At the SCAN level, chalcopyrite MgSiN2 in I-42d shows a ΔHf of -1.40 eV per atom.
At the r2SCAN+rVV10 level, GaAl6N3P4 in R3m (remark: doubtful: it includes the strain energy of another functional's geometry) shows a ΔHf of -0.66 eV per atom.